Simulation summary

AgCdSb (F-43m) by r²SCAN+rVV10 -> electrons per atom (filled shells, Ag 4d) 9.8, band centre from the Fermi level (filled shells, Ag 4d) -5.48 eV, electrons per atom (filled shells, Cd 4d) 10, band centre from the Fermi level (filled shells, Cd 4d) -9.37 eV, electrons per atom (filled shells, Sb 5s) 1.8, band centre from the Fermi level (filled shells, Sb 5s) -9.48 eV
Bi2NiO6 (Pnnm) by r²SCAN+U -> electrons per atom (filled shells, Bi 6s) 1.1, band centre from the valence band top (filled shells, Bi 6s) -9.44 eV, electrons per atom (filled shells, Bi 6p) 1.1, band centre from the valence band top (filled shells, Bi 6p) -4.60 eV, electrons per atom (filled shells, Ni 3d) 8.1, band centre from the valence band top (filled shells, Ni 3d) -2.64 eV
Na3Sc2(BO3)3 (R-3c) by r2SCAN -> electrons per atom (filled shells, Sc 3d) 1.2, band centre from the valence band top (filled shells, Sc 3d) -3.37 eV, electrons per atom (filled shells, B 2p) 1.1, band centre from the valence band top (filled shells, B 2p) -4.39 eV, electrons per atom (filled shells, O 2p) 5.0, band centre from the valence band top (filled shells, O 2p) -2.75 eV
K2HgCdBr6 (R3) by r²SCAN+rVV10 -> electrons per atom (filled shells, Br 4p) 5.6, band centre from the valence band top (filled shells, Br 4p) -1.42 eV